1. Sr2AgIrO6 (space group P-1), (100) surface, ending in O over O and O, from the bulk band edges: HSE06 EA 4.74 eV
2. barium yttrium oxide (space group Pnma), (100) slab, top layer a half-occupied layer of Ba, then O, from the bulk band edges: HSE06 EA -0.84 eV
3. AsSbTe3 (space group C2/m), (100) slab, top layer Te, then AsTe, from the bulk band edges: HSE06 EA 4.32 eV
4. C18H10Cl8CuF4N2S2 (space group P-1), (01-1) slab, top layer H, then Cl, from the bulk band edges: HSE06 EA 3.51 eV
5. CrFO4Y (space group C2/m), (100) slab, top layer O, then F and Cr, from the bulk band edges: HSE06 EA 6.58 eV
6. cesium hexafluorocobaltate(IV) (space group Fm-3m), (111) slab, top layer Cs, then 3 F, from the bulk band edges: HSE06 EA 4.86 eV
7. Sr3ZnTa2O9 (space group P-3m1), (0001) surface, ending in half a plane of Zn over Sr, from the bulk band edges: r2SCAN EA 0.95 eV
8. VO (space group Pmmn), (010) surface, ending in VO over VO, from the bulk band edges: HSE06 EA -0.61 eV